Formula	Symmetry	Case	Functional	Remark	Result
Bi4Ba10O3	I4/mmm	-	r2SCAN meta-GGA	-	density 6.38 g/cm^3; energy above the convex hull of competing phases 36 meV per atom; cohesive energy (E_coh) 3.93 eV atom⁻¹; density of states at the Fermi level 0.45 per eV per atom
YSc(BO3)2	R-3	-	r2SCAN meta-GGA	-	high-frequency dielectric constant ε∞ (r2SCAN) 3.39
YSc4Zr	Amm2	-	r2SCAN meta-GGA	the magnetic order is undecided	net magnetic moment μ 0.00 Bohr magnetons per atom
Tl2Pd3K	P6/mmm	-	r2SCAN, with independent particles	-	extinction coefficient k of the film at 248 nm 1.53; n_film(248 nm) 1.35
MoW11O36	Pmmm	-	r2SCAN+U	-	net magnetic moment μ 0.00 Bohr magnetons per atom
Pd2MgY2	P4/mbm	-	r2SCAN, from the Fermi surface	-	⟨ωp⟩ 3.85 eV
LaAu2Bi	P63/mmc	-	r2SCAN meta-GGA	-	average interband ε2 from 800 to 2500 nm 38.4; average 700–1350 nm optical absorption per particle volume for a small spherical nanoparticle in water 5.7 μm² per μm³; average 400–700 nm optical absorption per particle volume for a small spherical nanoparticle in water 14.5 μm² per μm³
TaCuO3	C2/m	-	r2SCAN meta-GGA	-	net magnetic moment μ 0.00 Bohr magnetons per atom
Nb2FeMg2O8	C2/c	-	r2SCAN+U	-	bulk modulus K 143 GPa
MgAg2GeSe4	I-4	-	r2SCANh	-	static dielectric constant ε0 8.8
CuZnGaSe3	Cm	-	HSE06 hybrid DFT	-	BTE-calculated κ_latt in the direction of easiest heat flow at 300 K (DFT-HSE06) 7.56 W m⁻¹ K⁻¹
HgTmCsS3	Cmcm	-	r2SCAN+rVV10	-	elastic shear modulus 21 GPa; E 51 GPa
MgNi2O3(O2)	Cmcm	-	r2SCAN meta-GGA	-	mean atomic volume 12.7 Å^3/atom
Ga3Y5	P63/mcm	(0001)-oriented surface	r2SCAN meta-GGA	-	work function Φ 2.88 eV
InCu6O8	Fm-3m	-	r2SCAN meta-GGA	-	elastic shear modulus 41 GPa; E 114 GPa
tetragonal TlInSe2	I4/mcm	(110) surface	r2SCAN+rVV10	-	ionization potential 4.64 eV
Li2GeTe3	Cmc21	-	HSEsol	-	ion-clamped dielectric constant 6.45; lowest zone-centre optical mode frequency 29 cm^-1; wavenumber of the highest vibrational mode at the Brillouin zone center with TO–LO splitting 354 cm^-1
NiCoSi	Pnma	(013)-oriented surface	r2SCAN meta-GGA	-	work function Φ 5.01 eV
CuHfSi	Pnma	(112)-oriented surface	r2SCAN meta-GGA	-	γ_surf 2.01 J/m2
SnPtZr	F-43m	-	r2SCAN+rVV10	-	mean atomic volume 21.4 Å^3/atom
NbTe4 (niobium tetratelluride)	P4/mcc	-	r2SCAN+rVV10	-	density 6.80 g/cm^3; energy above the convex hull of competing phases 18 meV per atom; cohesive energy (E_coh) 3.72 eV atom⁻¹; density of states at the Fermi level 0.29 per eV per atom
BeAg2GeS4	I-4	-	Boltzmann equation in r2SCAN+rVV10	-	Wigner coherence term as a fraction of the total lattice thermal conductivity at 300 K (r2SCAN, Boltzmann transport) 12.69 %; κ_lat anisotropy (most conductive over least conductive direction) at T = 300 K in r2SCAN with a dispersion correction 1.31; κ_lat along the lowest-conductivity axis (T = 300 K, r2SCAN+rVV10) 0.87 W m⁻¹ K⁻¹; mean fractional phonon linewidth ⟨Γ/ω⟩ at T = 300 K from vdW-corrected r²SCAN 3.4 %; average lattice thermal conductivity at 300 K from the Boltzmann transport equation with r2SCAN 1.05 W m⁻¹ K⁻¹
ZrBaTeO6	P-31c	-	HSE06 hybrid DFT	-	calculated band gap Eg 4.66 eV
Be3ZnTe4	P-43m	-	r2SCAN+rVV10	-	net magnetic moment μ 0.00 Bohr magnetons per atom
Al2Ca3P4	C2/c	-	derived from AMSET without the carriers' screening of phonons (r2SCAN's bands fitted to HSE06's, with spin-orbit coupling), and from the phonons' Boltzmann equation (r2SCAN+rVV10)	-	maximum n-type thermoelectric figure of merit at 600 K (κL scaled from 300 K) 0.177
La4P3Br	R-3m	-	isotropic Eliashberg theory in r2SCAN	-	isotropic Eliashberg Tc 0.6 K
Sr4BiO7	P21	-	Boltzmann equation in the hybrid HSE06	-	relative weight of the Wigner coherence term in κ_lat at 300 K (BTE with the HSE06 hybrid functional) 28.00 %; mean fractional phonon linewidth ⟨Γ/ω⟩ at T = 300 K from HSE06 4.8 %
MoAl2O6	P42/mnm	(110)-oriented surface	r2SCAN meta-GGA	-	γ_surf 0.80 J/m2
Zr5Mg2O12	P-1	-	r2SCAN+rVV10	-	density 5.24 g/cm^3; energy above the convex hull of competing phases 49 meV per atom; cohesive energy (E_coh) 7.15 eV atom⁻¹
InPbO2	R-3m	-	Eliashberg theory (on r2SCAN's linear response, with PBEsol's spin-orbit correction)	-	electronic heat capacity coefficient calculated with r2SCAN, after any correction for spin-orbit interaction 1.03 mJ/(mol K²); superconducting transition temperature from anisotropic Eliashberg theory in r2SCAN, including any correction for spin-orbit coupling 0.0 K; λe-ph 0.28; isotropic Eliashberg Tc 0.0 K; electron–phonon coupling constant times mean square phonon energy (r2SCAN, including any spin–orbit correction) 106 meV²; Allen-Dynes logarithmic average frequency ωln (r2SCAN, any SOC correction included) 7.1 meV
Cd2SnO4	Pbam	(101) surface	r2SCAN meta-GGA	-	γ_surf 1.12 J/m2
ordered GaAs0.25P0.75	P-43m	(110)-oriented surface	r2SCAN meta-GGA	-	γ_surf 0.86 J/m2